Simulation summary

tetragonal (P4mm) PbTiO3(001) sandwiched between short-circuited Cr(001) electrodes, 16 cation planes thick, ending in TiO2 below and PbO above, bcc Cr strained to fit the film, abrupt single-domain model, polarized toward the top interface, at the interface that the polarization points toward; r²SCAN+rVV10 (remark: not checked against measurements); areal number density of film O to electrode Cr contacts 6.6 per nm²; shortest contact distance between film O and electrode Cr atoms 1.98 Å; mean interfacial bond length between film O and electrode Cr 1.98 Å; areal number density of film Pb to electrode Cr contacts 33.2 per nm²; shortest contact distance between film Pb and electrode Cr atoms 2.59 Å; mean interfacial bond length between film Pb and electrode Cr 3.21 Å
the reaction Al(C2H5)Cl2* → Al(C2H5)Cl* + Cl* on Al-terminated D023-ZrAl3(110); rev-vdW-DF2 (remark: this method missed its lab check); forward activation barrier from the adsorbed reactant 0.12 eV; transition-state energy referenced to the vapor-phase reactant -1.89 eV
adsorbed Si2H6 on the Si-terminated (111) surface of C54-phase TiSi2 at a CH3 precoverage of 10.3 nm⁻², 1.36 nm² of surface per periodic cell; rev-vdW-DF2 (remark: this method missed its lab check on clean surfaces; the surface itself rearranges; the layer rearranges into a lower form than its reference; an adsorbed state may be short-lived; the layer has a lower arrangement that the search missed; may include a further rebuilding of the surface); surface binding energy of the adsorbate, Eb (negative if bound) -0.31 eV
carbon interstitial close to the amorphous Al2O3/amorphous InGaZnO4 interface, 0.8 Å into the amorphous InGaZnO4 from interface 1, bonded to 1 Ga + 1 O at charge +2, Fermi level at the VBM of amorphous InGaZnO4, against graphite; HSE (remark: one site in one model; not converged with the cell's size; not checked against measurements); formation energy, charge state +2 -2.81 eV
β-Si3N4 (space group #176), interstitial Ag (Ag_i), charge 0, spin 1/2, about C3h symmetry, nucleus: N with 3 Si at 1.74 to 1.75 Å, 2.86 Å from the atom with the most spin, mean of 6 alike; r²SCAN on HSE06 geometries; ¹⁴N nuclear quadrupole coupling constant -2.27 MHz; Voronoi spin population of the atom 0.034 electrons
Al(CH3CH(CH2)CH3)3 adsorbed on Al/Ni-terminated NiAl(110) precovered with 2.4 Me-amd per nm², 1.64 nm² cell, Me-amd: N,N'-dimethylacetamidinate; optB88-vdW//rev-vdW-DF2 (remark: the same calculation in rev-vdW-DF2 missed its lab check on clean surfaces; it may split as it lands; an adsorbed state may be short-lived; it binds differently on the clean surface); change in adsorption energy relative to the clean surface (positive = weaker binding) 0.25 eV
bixbyite In2O3 (space group Ia-3), Mg on In's site next to Si on In's site, charge +1, spin 1/2, on the In site with 6 O at a mean 2.18 Å and the In site with 6 O at a mean 2.19 Å, about C1 symmetry, nucleus: Mg with 5 O at 2.06 to 2.15 Å, part of the defect, 2.13 Å from the atom with the most spin; PBEsol on HSE06 geometries (remark: a lower, rearranged state exists; the isotropic part lacks core polarization); isotropic hyperfine constant a(²⁵Mg) 2.15 MHz; ²⁵Mg axial hyperfine parameter b (A∥ = a + 2b) -0.20 MHz
AlN (space group P63mc) doped with 1.3×10²¹ cm⁻³ Sn (2.78% of the Al sublattice), periodic charge-neutral doping, pristine r2SCAN lattice constants, SOC not included; LAK on r²SCAN geometries (remark: not checked against measurements); calculated average energy above Ev of the dopant-induced gap band in the minority-spin channel 4.99 eV; calculated lower edge of the minority-spin impurity band in the gap relative to the VBM 4.69 eV; calculated in-gap IB maximum, E_max − Ev (minority spin) 5.10 eV; minority-spin (↓) in-gap IB filling 0.0 %; fraction of the minority-spin in-gap impurity band localized on Sn 31 %; weight of the minority-spin in-gap impurity band on the neighbors of Sn 49 %